Calculated properties

SCAN run on B2 YAg finished: density of states within about 0.2 eV of the Fermi level = 0.574 states/eV per atom, mean Fermi velocity = 6.277 10⁵ m/s
r2SCAN meta-GGA run on rhombohedral Ru2N in #166, +3.6% shear, axes [0001] and [1-100] finished: density of states within about 0.2 eV of the Fermi level = 1.043 states/eV per atom, mean Fermi velocity = 4.339 10⁵ m/s, energy relative to the unstrained cell = 2.029 meV/atom, shear stress = 1.583 GPa
LAK run on hexagonal Mo3Ir3Ge2Si in #174, keeping the Mo3Co3Ge2Si lattice finished: density of states within about 0.2 eV of the Fermi level = 0.716 states/eV per atom
r2SCAN meta-GGA run on AgCd in Pm-3m finished: density of states within about 0.2 eV of the Fermi level = 0.245 states/eV per atom, mean Fermi velocity = 15.10 10⁵ m/s, shear modulus (Hill average) = 20.55 GPa, Young's modulus (Hill average) = 57.20 GPa, elastic constant C11 = 93.00 GPa, elastic constant C12 = 85.93 GPa